formula  space group  case  method  remark  result
B2Te5  I4/m  -  DFT (LDA)  -  hole mass (harmonic mean over directions) 0.292 m_e; shear modulus (Hill average) 27.10 GPa; Young's modulus (Hill average) 63.14 GPa; elastic constant C11 64.86 GPa; elastic constant C12 -1.79 GPa
orthorhombic Ge1 O8 Zr3  Amm2, orthorhombic  at the lattice parameters of Zr3HfO8  DFT-PBEsol  doubtful  hole mass (harmonic mean over directions) 2.529 m_e
tetragonal La1 Na1 O6 Ti2  I-42m, tetragonal  -  DFT-PBEsol  doubtful  hole mass (harmonic mean over directions) 1.953 m_e
MgS  P63mc  -  DFT (LDA)  -  hole mass (harmonic mean over directions) 0.725 m_e
KScTi2O6  Fm-3m  -  DFT-r2SCAN  -  hole mass (harmonic mean over directions) 1.026 m_e
Ga4Al2P3As3  P3m1  -  DFT-r2SCAN  -  hole mass (harmonic mean over directions) 0.259 m_e
monoclinic Al1 Cu3 Ga2 O6  C2/m, monoclinic  -  DFT (LDA)  doubtful  hole mass (harmonic mean over directions) 1.123 m_e
SnSi4C5  R3m  -0.75% biaxial strain in the (10-10) plane  PBE+D3(BJ)  -  hole mass (harmonic mean over directions) 0.602 m_e
monoclinic Al3 Ga1 In2 N6  Cm, monoclinic  -  DFT-PBE  doubtful  hole mass (harmonic mean over directions) 1.176 m_e
tetragonal Cd1 O3 Sn1 Zn1  P4mm, tetragonal  -  PBE+D3(BJ)  doubtful: the gap is so narrow that the bands may be inverted  hole mass (harmonic mean over directions) 0.847 m_e
Pt1 S2  -  two-dimensional crystal, strained +1% along both in-plane axes  DFT-PBE  doubtful  hole mass (harmonic mean over directions) 0.794 m_e
monoclinic Hf2 In2 O7  C2/m, monoclinic  at the lattice parameters of In2Ge2O7  DFT-PBEsol  doubtful  hole mass (harmonic mean over directions) 1.517 m_e
Pb5SSe2Te2  R3m  +2.4% biaxial strain in the (0001) plane, other dimensions held  LAK  -  hole mass (harmonic mean over directions) 0.158 m_e
orthorhombic Ba1 Ca1 Hf2 O6  Amm2, orthorhombic  at the lattice parameters of CaPbHf2O6  mBJ  doubtful  hole mass (harmonic mean over directions) 1.691 m_e
KYCd2Cl8  Cm  -  DFT-PBE  -  hole mass (harmonic mean over directions) 3.791 m_e
alpha-TiNBr  Pmmn  -  DFT (LDA)  doubtful  hole mass (harmonic mean over directions) 0.236 m_e
monoclinic Nb1 O4 Sc1  P2_1, monoclinic  at the lattice parameters of AlNbO4  DFT-PBEsol  -  hole mass (harmonic mean over directions) 1.664 m_e
Si5Ge7N16  P1  -  revPBE  doubtful  hole mass (harmonic mean over directions) 1.454 m_e
trigonal C2 Si1 Ti1  P3m1, trigonal  at the lattice parameters of ZrSiC2  DFT-PBE  doubtful  hole mass (harmonic mean over directions) 1.745 m_e
hexagonal B5 Ga1 N3 P3  P-6m2, hexagonal  -  rev-vdW-DF2  -  hole mass (harmonic mean over directions) 0.193 m_e
LaYAlGaO6  R3  +3% biaxial strain in the (0001) plane  DFT-r2SCAN  -  hole mass (harmonic mean over directions) 1.127 m_e
B1 RbI  -  -  AM05  -  hole mass (harmonic mean over directions) 1.266 m_e
Pb2AlNbO6  P4/mmm  +1.5% biaxial strain in the (001) plane, other dimensions held  DFT (LDA)  -  hole mass (harmonic mean over directions) 0.417 m_e; mean in-plane stress, positive in tension 6.688 GPa
monoclinic Nb1 O8 Ta1 Y2  C2, monoclinic  -  LAK  -  hole mass (harmonic mean over directions) 1.847 m_e
rhombohedral Ga1 Lu1 O3  R3c, rhombohedral  -  DFT (LDA)  -  hole mass (harmonic mean over directions) 4.000 m_e; shear modulus (Hill average) 72.65 GPa; Young's modulus (Hill average) 190.7 GPa; elastic constant C11 336.4 GPa; elastic constant C12 183.9 GPa
Na2LiAlH6  Fm-3m  -1% uniaxial strain along [110]  DFT-PBEsol  doubtful  hole mass (harmonic mean over directions) 0.594 m_e
In3Ga2P5  I-4m2  -  LAK  -  hole mass (harmonic mean over directions) 0.242 m_e
Li2TaNbO6  R-3  -  DFT-r2SCAN  -  hole mass (harmonic mean over directions) 1.849 m_e
trigonal In1 N3 Sc1 Y1  P-3m1, trigonal  +1.5% equibiaxial strain in (0001)  DFT-PBE  -  hole mass (harmonic mean over directions) 0.581 m_e; energy relative to the unstrained cell 6.666 meV/atom; mean in-plane stress, positive in tension 5.477 GPa
KLaTi2O6  Fm-3m  -  DFT (LDA)  doubtful  hole mass (harmonic mean over directions) 1.190 m_e
orthorhombic As6 B5 Ga1  Pmm2, orthorhombic  -  DFT-r2SCAN  -  hole mass (harmonic mean over directions) 0.271 m_e
orthorhombic Ga2 O5 Si1  Pnnm, orthorhombic  -0.5% equibiaxial strain in (010)  DFT-PBE  doubtful  hole mass (harmonic mean over directions) 4.428 m_e